DFT results

Q: What does rev-vdW-DF2//r2SCAN+rVV10 give for the etch step CHF3(g) → CHF2 (on 1 S) + F (on 1 Zn) (CHF3 breaking its C-F bond) on bare zinc-blende ZnS(110) (1.22 nm² surface cell) (remark: not checked against measurements)?
A: The adsorption energy before reaction (negative if bound) is -0.24 eV and the reaction energy with the separated reactants as the zero of energy is 0.34 eV.

Task: estimate the ωB97M-V//ωB97X-D3(BJ) result for gaseous Pt(NH2)3Cp (remark: a ground state's spin is unsure).
Answer: ground-state spin multiplicity (2S+1) 1